First-principles data

The (100) surface of ZnBeO2 (space group Pmc21) was studied in r2SCAN, where its surface energy equals 1.14 J/m2.

Within PBEsol, trigonal LiTa2N3 (space group P3_112, #151) is found to have a volume of 9.8 Å³/atom.

Within r2SCANh, Sr8HgSn7O24 (space group P-1) (no spin) is found to have a calculated band gap of 0.51 eV.

Within r2SCAN, hexagonal Mg2RhSi (space group P6_3/mmc, #194) is found to have a shear modulus of 67 GPa and a Young's modulus of 164 GPa.

triclinic Ta6Ru7 (space group P-1, #2) was studied in r2SCAN, where its volume equals 15.7 Å³/atom.

Within r2SCAN, PbHf7O15 (space group P21) is found to have a volume of 12.2 Å³/atom.

Within r2SCAN, a hexagonal Al2Cr3N6(11-21) slab (space group P6_322, #182) (remark: may be polar) is found to have a surface energy of 2.58 J/m2.

MgCdTe2 (space group I-42d) was studied in derived from a search for surface states (r2SCAN+rVV10) (remark: may differ on a face or cut of like energy), where its share of the crystal's semilocal gap that the face keeps equals 99 %.

monoclinic yttrium orthoborate was studied in r2SCAN, where its density equals 4.50 g/cm³, its energy above competing phases equals -83 meV/atom and its cohesive energy equals 7.14 eV/atom.

a monoclinic CsAc3SbAsTe2(101) slab (space group P2/m, #10) was studied in r2SCAN+rVV10, where its surface energy equals 0.50 J/m2.

K3LiMg4Te4Cl4 (space group P-43m) was studied in r2SCAN+rVV10, where its formation energy equals -1.59 eV/atom.

Within r2SCAN, trigonal Pt3Cu2 (space group P3m1, #156) is found to have a formation energy of -0.14 eV/atom.

trigonal Hf18C14Bi6NI (space group P31m, #157) was studied in r2SCAN, where its net magnetic moment equals 0.00 μB/atom.

monoclinic HgCd2O2(OH)Cl (space group C2/m, #12) was studied in HSE06, where its calculated least direct gap equals 2.36 eV.

Within PBEsol, cubic Zr13Nb3N16 (space group Pm-3m, #221) is found to have a formation energy of -1.78 eV/atom.

Li2HoYTe4 (space group P2/m) was studied in r2SCAN+rVV10 (remark: 4f moments left out), where its net magnetic moment equals 0.00 μB/atom.

Ti4Ta2Sn3C4 (space group R3m) was studied in r2SCAN, where its density equals 8.46 g/cm³, its energy above competing phases equals 32 meV/atom, its cohesive energy equals 6.47 eV/atom and its states at Fermi level equals 0.30 per eV per atom.

monoclinic La16Au24Al7At (space group Cm, #8) was studied in r2SCAN, where its volume equals 24.5 Å³/atom.

a trigonal NaGe10MoTe8Se4(10-11) slab (space group P3m1, #156) was studied in r2SCAN, where its surface energy equals 0.28 J/m2.

monoclinic PdZrO4 (space group P2/c, #13) was studied in HSE06, where its calculated least direct gap equals 2.40 eV.

trigonal Pb3Ta2S4 (space group P-3m1, #164) was studied in vdW-DF3-opt2, where its volume equals 22.5 Å³/atom.

tetragonal Zn2SnSiAs4 (space group I-4, #82) was studied in r2SCAN, where its density equals 5.14 g/cm³, its energy above competing phases equals 7 meV/atom and its cohesive energy equals 3.06 eV/atom.

tetragonal WFe42Si13As2 (space group I4mm, #107) was studied in r2SCAN (remark: the magnetic order is undecided), where its largest atomic moment equals 2.94 μB, its magnetisation equals 1.62 T, its size of the spin polarisation at Fermi level equals 31 % and its lead of parallel spins over the best other order equals 0.0 meV per magnetic atom.

Within RPBE, a monoclinic Ga6Ge2BiAs3(100) slab (space group Cm, #8) (remark: relaxed again to a volume 8% larger than its try's) is found to have an adsorption energy of H by RPBE of -0.19 eV, an adsorption energy of OH by RPBE of 0.22 eV and an adsorption energy of H less that of OH by RPBE of -0.40 eV.